As₂Se₃ in the amorphous state, reaction As-Se + H2O → As-OH + H-Se of one molecule with one As-Se bond, at one 2.4 Å bond picked as typical, with the attacked As bonded to 3 Se, and the leaving Se to 1 Se and 1 As at an angle of 97° to the bond
functional: rev-vdW-DF2 on r²SCAN+rVV10 geometries
remark: the same calculation in r2SCAN+rVV10 missed its lab check on reaction energies; a learned potential made the glass
ΔE_rxn (vs. free molecule + empty glass, negative = favourable): 0.69 eV

di-sec-butylamine adsorbed on α-cristobalite SiO2(101) with 4.9 single silanols per nm², coverage 0.61 per nm², intact
functional: r²SCAN+rVV10
net Bader charge of the adsorbate: 0.14 e
vacuum level shift upon adsorption: -0.66 eV

TiN(100) from a bare start, with 2.8 N per nm² substituted, each by 3 F, removal of one surface atom as Ti(g), periodic surface cell, 0.71 nm² in area
functional: RPBE//r²SCAN+rVV10
remark: not checked against measurements; a rebuilt layer, which a real surface needn't reach; an upper bound
lowest removal energy found among the sites, with any ligands supplied by the surface: 6.30 eV

(111)-oriented SrTiO₃/CaHfO₃ perovskite superlattice, repeating sequence of 2 then 2 cation planes, unstressed cell
functional: HSE06 on r²SCAN+rVV10 geometries
remark: not checked against measurements
formation energy relative to 0.5 perovskite SrTiO₃ + 0.5 perovskite CaHfO₃: 111.0 meV per formula unit

bare Cu(111) surface, reaction RuO4 → RuO3* + O* at a full inhibitor layer of hexafluoroacetylacetone (enol) (bound by Hhfac → C5HO2F6* + ½ H2; 2.7 per nm²), less one molecule per cell,, 1.48 nm² of surface per supercell
functional: optB88-vdW//r²SCAN+rVV10
remark: not checked against measurements; an unconfirmed saddle; the inhibitors move aside, over an unknown barrier
saddle-point energy relative to the isolated reactants: -2.16 eV
E_TS − E_IS, with the adsorbed state as initial state (IS): 0.66 eV
inhibitor-induced shift in transition-state energy (inhibited minus uninhibited surface, each at its best site): -0.26 eV

NiSi thermal ALD with alternating Ni(CH₂CHCH₂)₂ and SiH₃N(CH₃)₂ pulses, Ni(CH₂CHCH₂)₂ first, on NiSi(111) with mixed Ni–Si termination, doses: 10 Pa for 2 s then 100 Pa for 10 s, with 5 s purges
functional: a mean-field microkinetic model on rev-vdW-DF2 (worse than guessing on published processes)
remark: this model missed its lab check; growth from the precursor alone may be false; the model has no sink for the precursor's carbon, so any that stays limits growth; self-limited growth, off the film's composition, with solid C favoured
net growth per cycle of nickel at a deposition temperature of 300 °C: 2.6 atoms/nm²
net growth per cycle of silicon at a deposition temperature of 300 °C: 5.3 atoms/nm²

the aqueous oxidation of the Si-Si bond of SiH(SiH3)(OH)-SiH3 (a cluster model of silicon) by peracetic acid, 3 further explicit waters, etchant at 1 mol/L, multistep oxidation
functional: r²SCAN-D4/SMD//B3LYP-D4
remark: this method missed its lab check; the change with temperature is unreliable
decadic logarithm of the Eyring–Polanyi rate per bond in s⁻¹ at 80 °C with etchant at 1 mol dm⁻³: 2.3

isolated system of one neutral technetium atom and one neutral barium atom, best candidate found for the electronic ground state
functional: scalar-relativistic r²SCAN
ε_HOMO(R = 1.4 Å): -4.74 eV
ε_HOMO(R = 1.5 Å): -4.23 eV
ε_HOMO(R = 1.6 Å): -3.63 eV
ε_HOMO(R = 1.8 Å): -2.84 eV
ε_HOMO(R = 2 Å): -2.40 eV
ε_HOMO(R = 2.2 Å): -3.27 eV

wurtzite GaN alloyed with Y at 16.7% of the cation sites, (0001)-oriented film at -2% biaxial strain, single Ga₄₀Y₈N₄₈ special quasirandom structure, monodomain
functional: r²SCAN+rVV10
remark: this method missed its lab check
out-of-plane d33,f of a substrate-clamped film: 2.81 pm/V

clean (1̄11)-oriented slab of monoclinic ZrO₂, etch step SF6(g) → F (on 1 Zr) + F (on 2 Zr) + SF4 (on 1 Zr), where the SF4 is held only through its F, with no bond from its S to the surface (SF6 breaking its S-F bond), periodic surface cell, 1.33 nm² in area
functional: transition-state theory on RPBE//r²SCAN+rVV10
remark: not checked against measurements; its electronic state is in doubt; the path was followed in a higher electronic state
log10 of the pseudo-first-order rate constant in s⁻¹ per free site, from the gas at 1 Torr and 25 °C: -19.2
log10 of the pseudo-first-order rate constant in s⁻¹ per free site, from the gas at 1 Torr and 250 °C: -9.1
log10 of the pseudo-first-order rate constant in s⁻¹ per free site, from the gas at 1 Torr and 600 °C: -3.4

Zr5Al3C (P63/mcm), r2SCAN structure
functional: r²SCAN+SOC
⟨v_F⟩: 3.87 ×10⁵ m/s

(2,4-dimethylpentadienyl)(ethylcyclopentadienyl)ruthenium adsorbed on bare Cu2O(111), undissociated, 0.81 molecules/nm²
functional: r²SCAN+rVV10
remark: the surface is metastable, as it has a lower form
adsorption-induced deformation energy of the surface: 0.73 eV
deformation energy of the adsorbate: 0.48 eV
interaction energy of the deformed adsorbate and surface: -2.93 eV
non-local dispersion part of the adsorption energy: -0.86 eV

amorphous InZnO_x (In/Zn = 5/1), O atom (bonded to 5 In; 2.93 Å from the defect) at interstitial H (charge -1; as a hydroxyl; nearest metals In at 2.6 Å, In at 2.7 Å, In at 2.8 Å, In at 2.9 Å and In at 2.9 Å)
functional: LAK on r²SCAN geometries
remark: such values missed their lab check; a learned potential made the glass; it may ionize in a larger cell; metals trap two of the electrons, and in HSE06 such forms are almost never as stable as charge +1; includes a lasting rearrangement of the glass
¹⁷O quadrupole coupling constant (C_Q): -1.72 MHz

molecular O₂ interstitial defect in a-InGaZnO₄ cooled at a rate of 3 K ps⁻¹, void-adjacent site where it sits as triplet O₂ in charge state 0, neither O bonded to a metal
functional: DD-PBE0
remark: a learned potential made the glass; not checked against measurements, and a related check on crystals missed; one site in one model
E_c − ε(0/-2): 0.68 eV
E_c − ε(0/-1): 0.82 eV
E_c − ε(-1/-2): 0.54 eV

Al (Fm-3m), interstitial N at the coherent twin boundary on (111), relative to its lowest site in the bulk
functional: RPBE on rescaled r²SCAN geometries (VASP)
remark: not checked against measurements
E_site at d = 1.7 Å from the fault center (next to 4 Al): -0.005 eV

Si₀.₅Ge₀.₅(100)-2×1 with 1 ML of H (one on every dimer atom), N atom (in F2N; bonded to 2 F, and to Ge of the surface) of reacted NF3 (split into F2N (on Ge) and F (on Si)), adsorption density 0.82 nm⁻²
functional: r²SCAN ΔSCF on r²SCAN+rVV10 geometries
remark: not checked against measurements; one random arrangement of the alloy; other products may be lower; less sure, as electrons probably drifted into a level that the hole pulls down
N 1s binding energy shift relative to N bonded to 3 F in gas-phase NF₃: -7.82 eV
N 1s final-state shift (screening part only) vs. N bonded to 3 F in NF₃(g): -3.55 eV

Si in place of one Ir atom 0.3 Å below the Al/Ir-terminated IrAl(110) surface
functional: BEEF-vdW on rescaled rev-vdW-DF2 geometries
remark: the same calculation in rev-vdW-DF2 missed its lab check on pure metals
substitution energy E_sub (Si on the Ir site, elemental solid reference states): 1.04 eV
ΔE_seg (this site minus the equivalent site at 4.4 Å depth): -2.00 eV

a-InGaZnO (In:Ga:Zn = 1:3:2), Zn atom (neighbours O at 1.85, 1.90 and 1.93 Å; nearest metal Ga at 3.11 Å; 2.38 Å from the defect) at interstitial H (charge +1; as a hydroxyl; nearest metals Zn at 2.4 Å, Ga at 2.4 Å, In at 2.7 Å, Zn at 3.1 Å and In at 3.1 Å)
functional: r²SCAN ΔSCF
remark: not checked against measurements; a learned potential made the glass; without the cell's charged background, about 0.2 eV higher per unit of positive charge
ΔE_B(Zn 2p) with respect to the pristine-film Zn average: 0.88 eV

amorphous In-Ga-Zn oxide (In:Ga:Zn = 2:1:2), O atom (bonded to 1 In, 1 Ga and 1 Zn; to 1 In, 1 Ga and 2 Zn without the defect; 3.17 Å from the defect) at an O vacancy holding one H (charge +1; as H on metal; the missing O was bonded to 3 In and 1 Zn; nearest metals Zn at 1.8 Å, In at 2.2 Å, In at 2.4 Å, In at 2.6 Å and In at 3.2 Å)
functional: HSE06 on r²SCAN geometries
remark: such values missed their lab check; a learned potential made the glass
¹⁷O quadrupole coupling constant (C_Q): -3.92 MHz

Ruddlesden-Popper phase Sr₄Zr₃O₁₀, at zero stress
functional: HSE06 on r²SCAN+rVV10 geometries
remark: not checked against measurements; the Ruddlesden-Popper cell can't hold tilts that may lower it
energy relative to 3 perovskite SrZrO3 + 1 rock-salt SrO: 61.9 meV per formula unit

the first transition state in the aqueous cleavage of the Ge-Si bond of Ge(SiH3)(OH)2-SiH3 (a cluster model of SiGe) by F⁻, 1 further explicit water, etchant at 1 mol/L, associative path; at this point: Ge-F forms
functional: B3LYP-D4/C-PCM
Ge–Si distance to the leaving group: 2.405 Å
modulus of the imaginary frequency ω_i: 54 cm-1
Ge···F distance for the bond being formed: 2.822 Å
forming bond–leaving group bond angle: 88 deg

pristine amorphous HfO₂ surface, etch step *OH + *OH → *O + H2O(g) (H2O forming from OH and a neighbouring OH; once the site has reacted with 2 HBr), periodic surface cell, 1.19 nm² in area
functional: transition-state theory on ωB97M-V//r²SCAN+rVV10
remark: not checked against measurements; one patch of a glass that a learned potential made; the initial surface may have a lower form; the products lie above the transition state
decimal logarithm of the rate constant for surmounting the barrier (s⁻¹) at T = 25 °C: -10.1
decimal logarithm of the rate constant for surmounting the barrier (s⁻¹) at T = 250 °C: -0.2
decimal logarithm of the rate constant for surmounting the barrier (s⁻¹) at T = 600 °C: 5.1

an α-In2Se3-type monolayer of In2Se3, at +1% biaxial strain, in a form with sixfold metals and the middle anion centred (AbCaB), on the polar form's lattice
functional: PBEsol
remark: not checked against measurements
total-energy difference E − E(polar): 110.72 meV per 5-atom cell

α-Al2O3 (R-3c), Hf on Al's site next to a vacancy of Al, in the lowest form on its migration path
functional: r²SCAN
remark: not checked against measurements
defect relaxation volume in charge state -2 at E_F = E_VBM: 13.7 Å3
relaxation volume for q = -2, E_F at the CBM: -2.2 Å3

antimony-doped Si₃Ge (P-4m2) with [Sb_Si] = 1.5×10²¹ cm⁻³ (4.17% of that sublattice), ordered alloy, periodic array of neutral dopants, site beside 2 Si and 2 Ge, at the undoped r2SCAN lattice, site symmetry mm2, no spin-orbit coupling
functional: LAK on r²SCAN geometries
remark: not checked against measurements; another form is close in energy, and other methods may prefer it
E_V(doped) − E_V(undoped) with the host cores aligned: -0.073 eV
unfolded weight at the valence band edge E_v: 99 %
projection of the VBM state onto Sb: 6.0 %
doping-induced conduction band edge shift (aligned at the host cores): -0.103 eV
fraction of spectral weight preserved at the conduction band edge: 99 %
atom-projected weight of Sb at the conduction band edge E_C: 5.7 %

H-passivated 4H-SiC(0001) surface with bilayer steps, reaction SiH4(g) + H* → SiH3* + H2(g) (exchange with a surface group; the molecule's Si atom gives one of its own H atoms to the leaving group, and takes the surface's) at a surface C atom at a step's edge, slab model with a 2.62 nm² lateral cell
functional: rev-vdW-DF2//r²SCAN+rVV10
remark: not checked against measurements; a higher saddle may lie on the way; the saddle covers only a later part of the step
surface reaction barrier from the adsorbed reactant, E_act: 3.07 eV
energy of the transition state above the separated reactants: 2.85 eV
energy barrier of the reverse surface reaction, from adsorbed products: 2.53 eV
overall energy barrier including desorption (largest rise from any state to a later one): 3.07 eV

a shorted capacitor of polar (Pca21) Hf0.5Zr0.5O2 (001) between O-ended RuO2(100) electrodes, 8 cation planes thick, ordered alloy, rutile RuO2 strained to fit the film, abrupt single-domain model, polarization counted from cubic fluorite, at the interface that the polarization points toward
functional: r²SCAN+rVV10
remark: not checked against measurements; the film became distorted at an interface; the film reconstructed here
2D density of Zr(film)···Ru(electrode) close contacts: 7.6 per nm²
minimum Zr(film)–Ru(electrode) interatomic distance d_min: 2.97 Å
average contact length d_avg from zirconium in the film to ruthenium in the electrode: 3.24 Å

CF₃ on I-precovered Rh(111) (4.0 I/nm²), slab area 1.01 × 10⁻¹⁴ cm² per cell
functional: rev-vdW-DF2
net Bader charge of the adsorbate: -0.42 e
work-function difference between the surface with and without the adsorbate: 0.37 eV
maximum harmonic vibrational wavenumber of the adsorbate: 956 cm-1

H-saturated Si(001)-(2×1) surface, reaction GaCH3(g) + H* → GaH(CH3)* (insertion in a surface bond) at a surface Si atom, simulation box cross-sectional area: 2.36 nm2
functional: r²SCAN+rVV10
TS bond length of the new Ga-Si bond: 2.33 Å
TS bond length of the new Ga-H bond: 1.85 Å
saddle-point distance R(Si···H) of the bond broken in the reaction: 1.78 Å

the reaction PH2* → PH* + H* on Al-terminated θ-CuAl2(001)
functional: optB88-vdW//rev-vdW-DF2
remark: not checked against measurements
energy change of the surface reaction, each species adsorbed on its own: -0.48 eV

wurtzite GaN (No. 186), interstitial phosphorus atom (Pᵢ)
functional: G0W0@r²SCAN + r²SCAN relaxation energies
remark: a lower state may be missing; an unsure finite-size correction; the host's gap may be too narrow; not converged with the cell's size; not checked against measurements
ε(+3/+1) − E_v: 1.61 eV

the reaction AlH3Cl* → AlH2Cl* + H* on Al-terminated Al3Ti(110)
functional: optB88-vdW//rev-vdW-DF2
remark: this method puts whole depositions too far uphill
energy change of the surface reaction, each species adsorbed on its own: -0.10 eV